Calculated properties

Within r2SCAN+rVV10 shifted to the HSE06 gap, Cs5AsP4Se12 in No. 84 is found to have a zero-frequency electronic refractive index of 2.36, an ε_∞ of 5.57, a n(589 nm) of 2.57, a long-wavelength refractive-index anisotropy of 0.043, a refractive-index anisotropy at 589 nm of 0.093 and a direct absorption onset at α = 1 μm⁻¹ of 2.73 eV. Within r2SCAN+U shifted to the HSE06 gap, MnTi2GeO6 in No. 146 is found to have a zero-frequency electronic refractive index of 2.46, an ε_∞ of 6.03, a n(589 nm) of 2.72, a long-wavelength refractive-index anisotropy of 0.115, a refractive-index anisotropy at 589 nm of 0.143 and a direct absorption onset at α = 1 μm⁻¹ of 2.60 eV. Within r2SCAN+rVV10 shifted to the HSE06 gap, Rb2CuP in No. 63 is found to have a zero-frequency electronic refractive index of 2.40, an ε_∞ of 5.76, a n(589 nm) of 2.77, a long-wavelength refractive-index anisotropy of 0.323, a refractive-index anisotropy at 589 nm of 0.572 and a direct absorption onset at α = 1 μm⁻¹ of 2.39 eV. Ba5PuN4H2 in No. 38 was studied in r2SCAN shifted to the HSE06 gap, where its zero-frequency electronic refractive index equals 2.43, its ε_∞ equals 5.88, its n(589 nm) equals 2.77, its long-wavelength refractive-index anisotropy equals 0.088, its refractive-index anisotropy at 589 nm equals 0.235 and its direct absorption onset at α = 1 μm⁻¹ equals 2.18 eV. Within r2SCAN shifted to the HSE06 gap, Li2Sc2ZrSe6 in No. 12 is found to have a zero-frequency electronic refractive index of 2.75, an ε_∞ of 7.55, a n(589 nm) of 3.18, a long-wavelength refractive-index anisotropy of 0.300, a refractive-index anisotropy at 589 nm of 0.560 and a direct absorption onset at α = 1 μm⁻¹ of 2.44 eV. K3NdSm2Te6 in C2/m was studied in r2SCAN+rVV10 shifted to the HSE06 gap, where its zero-frequency electronic refractive index equals 2.51, its ε_∞ equals 6.31, its n(589 nm) equals 2.85, its long-wavelength refractive-index anisotropy equals 0.185, its refractive-index anisotropy at 589 nm equals 0.347 and its direct absorption onset at α = 1 μm⁻¹ equals 2.69 eV. Within r2SCAN shifted to the HSE06 gap, Ca7TaSi2N9 in P21/m is found to have a zero-frequency electronic refractive index of 2.23, an ε_∞ of 4.98, a n(589 nm) of 2.32, a long-wavelength refractive-index anisotropy of 0.049, a refractive-index anisotropy at 589 nm of 0.078 and a ν_d of 17. RbPbPdF6 in No. 74 was studied in r2SCAN shifted to the HSE06 gap, where its zero-frequency electronic refractive index equals 1.72, its ε_∞ equals 2.96, its n(589 nm) equals 1.80, its long-wavelength refractive-index anisotropy equals 0.117, its refractive-index anisotropy at 589 nm equals 0.237 and its ν_d equals 9.1. Within r2SCAN shifted to the HSE06 gap, KTlTiO3 in No. 15 is found to have a zero-frequency electronic refractive index of 2.08, an ε_∞ of 4.31, a n(589 nm) of 2.15, a long-wavelength refractive-index anisotropy of 0.152, a refractive-index anisotropy at 589 nm of 0.172 and a ν_d of 19. K2LaSbTe4 in P2/m was studied in r2SCAN+rVV10 shifted to the HSE06 gap, where its zero-frequency electronic refractive index equals 2.97, its ε_∞ equals 8.79, its n(589 nm) equals 3.89, its long-wavelength refractive-index anisotropy equals 0.383, its refractive-index anisotropy at 589 nm equals 1.103 and its direct absorption onset at α = 1 μm⁻¹ equals 2.01 eV. Within r2SCAN+rVV10 shifted to the HSE06 gap, BaBiTe2F in No. 129 is found to have a zero-frequency electronic refractive index of 4.39, an ε_∞ of 19.3, a long-wavelength refractive-index anisotropy of 1.717, a refractive-index anisotropy at 589 nm of 1.412, a direct absorption onset at α = 1 μm⁻¹ of 1.10 eV and a calculated optical absorption onset relative to E_g of 0.18 eV. RbTl(SeH)2 in No. 87 was studied in r2SCAN+rVV10 shifted to the HSE06 gap, where its zero-frequency electronic refractive index equals 2.36, its ε_∞ equals 5.57, its n(589 nm) equals 2.57, its long-wavelength refractive-index anisotropy equals 0.096, its refractive-index anisotropy at 589 nm equals 0.101 and its direct absorption onset at α = 1 μm⁻¹ equals 2.76 eV. FeGaF6 in No. 148 was studied in r2SCAN+U shifted to the HSE06 gap, where its zero-frequency electronic refractive index equals 1.52, its ε_∞ equals 2.31, its n(589 nm) equals 1.53, its long-wavelength refractive-index anisotropy equals 0.005, its refractive-index anisotropy at 589 nm equals 0.006 and its ν_d equals 47. C14H17IO3 in No. 2 was studied in r2SCAN+rVV10 shifted to the HSE06 gap, where its zero-frequency electronic refractive index equals 1.72, its ε_∞ equals 2.97, its n(589 nm) equals 1.76, its long-wavelength refractive-index anisotropy equals 0.083, its refractive-index anisotropy at 589 nm equals 0.087 and its ν_d equals 30. PdSeS in No. 19 was studied in r2SCAN+rVV10 shifted to the HSE06 gap, where its zero-frequency electronic refractive index equals 3.42, its ε_∞ equals 11.7, its n(589 nm) equals 4.53, its long-wavelength refractive-index anisotropy equals 0.903, its refractive-index anisotropy at 589 nm equals 1.621 and its direct absorption onset at α = 1 μm⁻¹ equals 1.65 eV. C12H14ClN3 in No. 2 was studied in r2SCAN+rVV10 shifted to the HSE06 gap, where its zero-frequency electronic refractive index equals 2.01, its ε_∞ equals 4.03, its n(589 nm) equals 2.39, its long-wavelength refractive-index anisotropy equals 1.001, its refractive-index anisotropy at 589 nm equals 1.795 and its direct absorption onset at α = 1 μm⁻¹ equals 2.48 eV. Sm2B4O9 in No. 2 was studied in r2SCAN shifted to the HSE06 gap, where its zero-frequency electronic refractive index equals 1.81, its ε_∞ equals 3.26, its n(589 nm) equals 1.82, its long-wavelength refractive-index anisotropy equals 0.035, its refractive-index anisotropy at 589 nm equals 0.036 and its ν_d equals 71. Within r2SCAN+rVV10 shifted to the HSE06 gap, C12H18N4O2 in C2/c is found to have a zero-frequency electronic refractive index of 1.72, an ε_∞ of 2.94, a n(589 nm) of 1.75, a long-wavelength refractive-index anisotropy of 0.227, a refractive-index anisotropy at 589 nm of 0.266 and a ν_d of 28. CsW3Cl9 in No. 147 was studied in r2SCAN+U+rVV10 shifted to the HSE06 gap, where its zero-frequency electronic refractive index equals 2.28, its ε_∞ equals 5.18, its n(589 nm) equals 2.52, its long-wavelength refractive-index anisotropy equals 0.057, its refractive-index anisotropy at 589 nm equals 0.300 and its direct absorption onset at α = 1 μm⁻¹ equals 1.55 eV. Cd2Fe3O8 in C2 was studied in r2SCAN+U shifted to the HSE06 gap, where its zero-frequency electronic refractive index equals 2.73, its ε_∞ equals 7.47, its n(589 nm) equals 3.05, its long-wavelength refractive-index anisotropy equals 0.182, its refractive-index anisotropy at 589 nm equals 0.426 and its direct absorption onset at α = 1 μm⁻¹ equals 1.52 eV. Within r2SCAN shifted to the HSE06 gap, HgBeSe2 in P-4m2 is found to have a zero-frequency electronic refractive index of 2.76, an ε_∞ of 7.60, a n(589 nm) of 3.06, a long-wavelength refractive-index anisotropy of 0.122, a refractive-index anisotropy at 589 nm of 0.193 and a direct absorption onset at α = 1 μm⁻¹ of 1.48 eV. ordered Mg0.75Hg0.25Te in No. 215 was studied in r2SCAN+rVV10 shifted to the HSE06 gap, where its zero-frequency electronic refractive index equals 2.49, its ε_∞ equals 6.22, its n(589 nm) equals 2.88, its direct absorption onset at α = 1 μm⁻¹ equals 2.01 eV, its calculated optical absorption onset relative to E_g equals 0.03 eV and its direct absorption onset at α = 10 μm⁻¹ equals 2.65 eV. C12H18Dy2N2NiO20 in No. 2 was studied in r2SCAN+U+rVV10 shifted to the HSE06 gap, where its zero-frequency electronic refractive index equals 1.58, its ε_∞ equals 2.49, its n(589 nm) equals 1.59, its long-wavelength refractive-index anisotropy equals 0.163, its refractive-index anisotropy at 589 nm equals 0.173 and its ν_d equals 54. Sr2FePaO6 in Fm-3m was studied in r2SCAN+U shifted to the HSE06 gap, where its zero-frequency electronic refractive index equals 2.03, its ε_∞ equals 4.13, its n(589 nm) equals 2.09, its ν_d equals 27, its direct absorption onset at α = 1 μm⁻¹ equals 3.87 eV and its calculated optical absorption onset relative to E_g equals 0.27 eV.